## TlNpPuO6 (C2/m)
r2SCAN+U results
Np–O nearest-neighbor distance: 1.90 angstrom
Pu–O nearest-neighbor distance: 2.05 angstrom
Tl–O nearest-neighbor distance: 2.54 angstrom

## monoclinic lanthanum rhodium phosphide (La7Rh17P12) (No. 12)
DFT-r2SCAN results
Rh–P nearest-neighbor distance: 2.24 angstrom
La–P nearest-neighbor distance: 2.99 angstrom

## orthorhombic Sc-Pd-Ag compound Sc6Pd5Ag (No. 71)
DFT-r2SCAN results
Sc–Pd nearest-neighbor distance: 2.84 angstrom
Sc–Ag nearest-neighbor distance: 2.90 angstrom

## cubic francium potassium yttrium fluoride (Fr2KYF6) (No. 225)
DFT-r2SCAN results
Y–F nearest-neighbor distance: 2.17 angstrom
K–F nearest-neighbor distance: 2.58 angstrom
Fr–F nearest-neighbor distance: 3.37 angstrom

## orthorhombic Au-Al compound Au2Al (No. 62)
DFT-r2SCAN results
Au–Al nearest-neighbor distance: 2.64 angstrom

## TiMoAs2 (Pmc21)
DFT-r2SCAN results
Ti–As nearest-neighbor distance: 2.50 angstrom
Mo–As nearest-neighbor distance: 2.52 angstrom

## LaTa2Ir2 (I4/mmm)
DFT-r2SCAN results
Ta–Ir nearest-neighbor distance: 2.58 angstrom
La–Ir nearest-neighbor distance: 3.44 angstrom

## C5H5AlBr3N (P21/c)
r2SCAN+rVV10 results
H–C nearest-neighbor distance: 1.08 angstrom
N–C nearest-neighbor distance: 1.35 angstrom
N–Al nearest-neighbor distance: 1.93 angstrom
Al–Br nearest-neighbor distance: 2.28 angstrom

## tetragonal Ru2SrGeAs (No. 107)
DFT-r2SCAN results
Ru–As nearest-neighbor distance: 2.42 angstrom
Ru–Ge nearest-neighbor distance: 2.43 angstrom
Sr–As nearest-neighbor distance: 3.35 angstrom

## monoclinic La-Pt-Cu compound La2PtCu2 (No. 12)
DFT-r2SCAN results
smallest copper–copper separation d_min: 2.40 angstrom
Pt–Cu nearest-neighbor distance: 2.57 angstrom
La–Pt nearest-neighbor distance: 3.01 angstrom

## orthorhombic calcium nickel germanide (CaNiGe2) (No. 63)
DFT-r2SCAN results
Ni–Ge nearest-neighbor distance: 2.32 angstrom
Ca–Ge nearest-neighbor distance: 3.13 angstrom

## Rh3Ir2Zn (P4/mmm)
DFT-r2SCAN results
Rh–Ir nearest-neighbor distance: 2.67 angstrom
Rh–Zn nearest-neighbor distance: 2.67 angstrom
smallest rhodium–rhodium separation d_min: 2.71 angstrom